Within DD-PBE0 on HSE06 geometries, interstitial hydrogen adjacent to a carbon dopant on a boron site in h-boron nitride in P6$_3$/mmc, hexagonal (at the measured lattice, charge +1, spin 1/2, about C3v symmetry, nucleus: B with 3 N at 1.44 to 1.47 Å, 2.37 Å from the atom with the most spin, mean of 3 alike) (remark: this charge is never the stable one) is found to have a ¹¹B Fermi contact term A$_{iso}$ of -2.80 MHz, a ¹¹B anisotropic hyperfine constant b (A∥ = a + 2b) of 0.76 MHz, a nuclear quadrupole coupling constant of ¹¹B of 3.72 MHz and a net unpaired spin inside the atomic Voronoi polyhedron of 0.003 electrons.